Simulation summary

Within r²SCAN+D4, CdAl4P4Te (R3m) is found to have an E_f of -0.60 eV atom⁻¹.

ZrTi2Pd3Zn6 (Imm2) was studied in PET-MAD-S 1.6 (machine-learned potential), where its lowest zone-center optical phonon frequency (negative if imaginary) equals 39.52 cm-1.

Within DFT (PBEsol), rhombohedral Na7TaO6 (R3, rhombohedral) is found to have a computed lowest direct bandgap of 2.820 eV.

Within DFT (PBEsol), hexagonal MoRuP (P-62m, hexagonal) (remark: doubtful: the average over energy may be far from the value at the Fermi level itself, and can even change the other way) is found to have a near-Fermi-level density of states (DOS, window half-width ≈ 0.2 eV) of 0.926 states/eV per atom.

orthorhombic Al2NP (Pmc21, orthorhombic) was studied in DFT (PBEsol), where its electron effective mass m* equals 0.24 m₀.

Within r2SCAN meta-GGA, orthorhombic ZrTaW2Si2 (Fmm2, orthorhombic) is found to have a computed band-gap energy of 0.00 eV.

Within HSE06 hybrid DFT, cubic La5AgS8 (F-43m, cubic) is found to have a computed band-gap energy of 3.06 eV.

Within PET-OMAD-S (machine-learned potential), hexagonal SrPtZn (P-6m2, hexagonal) is found to have a bulk elastic modulus of 65 GPa.